Computed values

crystal, symmetry, case, functional, result
orthorhombic CoNiSi2, Pmn2_1, "biaxially strained by +2% in the (001) plane, cell otherwise fixed", PET-MAD-S 1.6 (machine-learned potential), strain-induced change in total energy 11.40 meV per atom; mean in-plane stress σ∥ (positive = tensile) 7.469 GPa
monoclinic In2GaAl3N3As3, Cm, -, SevenNet-l3i5 (machine-learned potential), K0 82 GPa
TaNbO5, Pmc21, "-4.5% uniaxial strain along [100], other dimensions held", r2SCAN, average electron effective mass 0.61 m_e
trigonal NaLiS2, P3m1, +1% biaxial strain parallel to (0001), PBEsol+D3, calculated bandgap 1.12 eV
rhombohedral Cd5S3Se2, R3m, -1.5% biaxial strain parallel to (11-20), PBEsol, average electron effective mass 0.09 m_e
orthorhombic Nb2S5, Pmmn, -, PBEsol, lowest optical phonon frequency at Γ (imaginary shown as negative) -46.65 cm-1
orthorhombic Al4NSb3, Cmmm, -, PET-OMat-S (machine-learned potential), average volume per atom 19.4 Å³ per atom
P2Te2S, -, isolated sheet, PBE, electron affinity χ 3.83 eV